Calculated properties

Compound & Space group & System & Functional & Result \\
\hline
NiAs-type SnCu & P63/mmc & -2.4% biaxial strain in the (10-10) plane & LAK & density of states within about 0.2 eV of the Fermi level 0.298 states/eV per atom; mean Fermi velocity 11.91 10⁵ m/s \\
RhNiP & F-43m & - & WC & density of states within about 0.2 eV of the Fermi level 0.534 states/eV per atom; mean Fermi velocity 4.480 10⁵ m/s \\
GaAl$_{3}$N$_{3}$Bi & #156 & - & HISS+SOC & density of states within about 0.2 eV of the Fermi level 0.087 states/eV per atom \\
A15 V$_{3}$Sn & - & +1% (001) biaxial strain, out-of-plane dimension fixed & hybrid DFT (HSE06) & density of states within about 0.2 eV of the Fermi level 0.808 states/eV per atom; energy relative to the unstrained cell 4.130 meV/atom; mean in-plane stress, positive in tension 4.307 GPa \\